Compound, Symmetry, Theory, min. optical phonon freq. at Γ (imag. as negative) [cm^-1]
IrCu, Cmmm, MACE-MPA-0 (machine-learned potential), -88.89